Computed values

Formula & Space group & Case & Theory & Computed E_LUMO − E_HOMO [eV] \\
\hline
NaTlCdTe2 & C2/m & point defect V_Tl^{0}, 30-atom cell & HSE06 hybrid DFT & 0.000 \\
In3Al3P5Sb & Pm & point defect Sn_Al (site 3 of 3), 1 in 6 & HSE06 hybrid DFT & 0.000 \\
Ag2Bi2O2SSe & P4mm & point defect Sn_Bi (site 2 of 2), 1 in 8 & optPBE-vdW & 0.000 \\
MgVO3 & Cmcm & - & PBEsol+U & 2.986 \\
HgZn2O3 & Fdd2 & point defect In_Zn (site 1 of 3), 1 in 8 & r2SCAN meta-GGA & 0.000 \\
In4Ga3As7 & P1 & - & MS-PBEl & 0.022 \\
rhombohedral bismuth selenide & R-3m & point defect Sb_Se (3-fold site), 1 in 21 & DFT-LDA & 0.000 \\
In5AlPSb5 & P1 & point defect Al_In^{0} (site 1 of 5), 36-atom cell & r2SCAN meta-GGA & 0.197 \\